Calculated properties

compound	case	theory	remark	mean O-C ICOHP for added O bonded to 2 C [eV]	⟨ICOBI⟩(O–C), added O, CN_C = 2
O/diamond(100), coverage 7.9 O nm⁻², adsorbed on the clean 2×1 reconstruction with symmetric dimers	in-plane supercell area: 1.01 nm2	r²SCAN+rVV10	a rebuilt layer, which a real surface needn't reach; from a provisional projection; r2SCAN+rVV10's magnetism here may be an artefact	-10.14	0.91